Fd-3m Ge(100) on Fm-3m LaN(100) by r2SCAN+rVV10 with HSE06 band edges -> band offset VBM(Ge) − VBM(LaN) 0.727 eV, band offset CBM(Ge) − CBM(LaN) 0.756 eV
film of Na$_2$PtO$_2$(001) on Si(110) by r2SCAN+rVV10 with HSE06 band edges -> band offset VBM(Na$_2$PtO$_2$) − VBM(Si) -0.258 eV, band offset CBM(Na$_2$PtO$_2$) − CBM(Si) 1.81 eV
F-43m ZnS(110) on P21/m ZrSe3(001), fit 2 by r2SCAN+rVV10 with HSE06 band edges -> band offset VBM(ZnS) − VBM(ZrSe$_3$) -0.965 eV, band offset CBM(ZnS) − CBM(ZrSe$_3$) 1.49 eV
film of BaSi$_2$O$_5$(100) on Y$_2$SiO$_5$(11$\bar{1}$) by r2SCAN+rVV10 with HSE06 band edges -> band offset VBM(BaSi$_2$O$_5$) − VBM(Y$_2$SiO$_5$) -1.25 eV, band offset CBM(BaSi$_2$O$_5$) − CBM(Y$_2$SiO$_5$) -1.13 eV
P21/m HfS3(001) on Fd-3m C(100), fit 3 by r2SCAN+rVV10 with HSE06 band edges -> band offset VBM(HfS$_3$) − VBM(C) -0.529 eV, band offset CBM(HfS$_3$) − CBM(C) -3.90 eV
film of SnS(100) on InI(001) by r2SCAN+rVV10 with HSE06 band edges -> band offset VBM(SnS) − VBM(InI) -0.0683 eV, band offset CBM(SnS) − CBM(InI) -0.256 eV
film of hexagonal CdS(10$\bar{1}$0) on PbSb$_2$O$_6$(10$\bar{1}$1) by r2SCAN+rVV10 with HSE06 band edges -> band offset VBM(CdS) − VBM(PbSb$_2$O$_6$) 0.743 eV, band offset CBM(CdS) − CBM(PbSb$_2$O$_6$) -0.280 eV
film of Ag$_2$SeO$_4$(011) on orthorhombic BaTiO$_3$(010) by r2SCAN+rVV10 with HSE06 band edges -> band offset VBM(Ag$_2$SeO$_4$) − VBM(BaTiO$_3$) -0.321 eV, band offset CBM(Ag$_2$SeO$_4$) − CBM(BaTiO$_3$) -1.80 eV
film of MgSc$_2$S$_4$(110) on Cu$_2$O(110) by r2SCAN+rVV10 with HSE06 band edges -> band offset VBM(MgSc$_2$S$_4$) − VBM(Cu$_2$O) -1.11 eV, band offset CBM(MgSc$_2$S$_4$) − CBM(Cu$_2$O) -0.457 eV
film of SrMg$_2$As$_2$(10$\bar{1}$1) on BaS$_3$(100) by r2SCAN+rVV10 with HSE06 band edges -> band offset VBM(SrMg$_2$As$_2$) − VBM(BaS$_3$) 1.50 eV, band offset CBM(SrMg$_2$As$_2$) − CBM(BaS$_3$) 0.905 eV
film of TeO$_3$(01$\bar{1}$2) on BAs(110) by r2SCAN+rVV10 with HSE06 band edges -> band offset VBM(TeO$_3$) − VBM(BAs) -2.36 eV, band offset CBM(TeO$_3$) − CBM(BAs) -0.971 eV
film of cubic CdS(100) on GaAs(100), fit 2 by r2SCAN+rVV10 with HSE06 band edges -> band offset VBM(CdS) − VBM(GaAs) -1.19 eV, band offset CBM(CdS) − CBM(GaAs) -0.389 eV
Fd-3m Si(100) on Fm-3m Li2O(111) by r2SCAN+rVV10 with HSE06 band edges -> band offset VBM(Si) − VBM(Li$_2$O) 3.41 eV, band offset CBM(Si) − CBM(Li$_2$O) -2.14 eV
Fd-3m Si(100) on Fd-3m ZnFe2O4(100) by r2SCAN+rVV10 with HSE06 band edges -> band offset VBM(Si) − VBM(ZnFe$_2$O$_4$) 1.59 eV, band offset CBM(Si) − CBM(ZnFe$_2$O$_4$) -0.180 eV
film of CoO(100) on ScNiSb(100) by r2SCAN+rVV10 with HSE06 band edges -> band offset VBM(CoO) − VBM(ScNiSb) -1.51 eV, band offset CBM(CoO) − CBM(ScNiSb) 1.75 eV
film of monoclinic Al$_2$O$_3$(100) on CuScO$_2$(11$\bar{2}$2), fit 2 by r2SCAN+rVV10 with HSE06 band edges -> band offset VBM(Al$_2$O$_3$) − VBM(CuScO$_2$) -2.34 eV, band offset CBM(Al$_2$O$_3$) − CBM(CuScO$_2$) 0.649 eV
F-43m AlP(111)A on P-6m2 InSe(0001) by r2SCAN+rVV10 with HSE06 band edges -> band offset VBM(AlP) − VBM(InSe) -1.21 eV, band offset CBM(AlP) − CBM(InSe) -0.0509 eV
film of NaMgF$_3$(010) on hexagonal GaN(11$\bar{2}$0) by r2SCAN+rVV10 with HSE06 band edges -> band offset VBM(NaMgF$_3$) − VBM(GaN) -4.24 eV, band offset CBM(NaMgF$_3$) − CBM(GaN) 2.16 eV
P42/mnm MnF2(100) on P3221 SiO2(10-11), fit 2 by r2SCAN+rVV10 with HSE06 band edges -> band offset VBM(MnF$_2$) − VBM(SiO$_2$) 2.31 eV, band offset CBM(MnF$_2$) − CBM(SiO$_2$) -0.741 eV
film of InGaP$_2$(112) [zincblende (110)] on ZnGeN$_2$(010) by r2SCAN+rVV10 with HSE06 band edges -> band offset VBM(InGaP$_2$) − VBM(ZnGeN$_2$) 1.32 eV, band offset CBM(InGaP$_2$) − CBM(ZnGeN$_2$) -0.167 eV
film of CuScS$_2$(11$\bar{2}$0) on Ba$_2$ZnSb$_2$(110) by r2SCAN+rVV10 with HSE06 band edges -> band offset VBM(CuScS$_2$) − VBM(Ba$_2$ZnSb$_2$) -1.45 eV, band offset CBM(CuScS$_2$) − CBM(Ba$_2$ZnSb$_2$) -0.215 eV
film of AlTaO$_4$(010) on Si(111) by r2SCAN+rVV10 with HSE06 band edges -> band offset VBM(AlTaO$_4$) − VBM(Si) -3.67 eV, band offset CBM(AlTaO$_4$) − CBM(Si) 0.193 eV
film of AlP(110) on SrMg$_2$As$_2$(0001) by r2SCAN+rVV10 with HSE06 band edges -> band offset VBM(AlP) − VBM(SrMg$_2$As$_2$) -0.515 eV, band offset CBM(AlP) − CBM(SrMg$_2$As$_2$) -0.107 eV
film of CsH(100) on ZnO(10$\bar{1}$0) by r2SCAN+rVV10 with HSE06 band edges -> band offset VBM(CsH) − VBM(ZnO) 0.449 eV, band offset CBM(CsH) − CBM(ZnO) 1.15 eV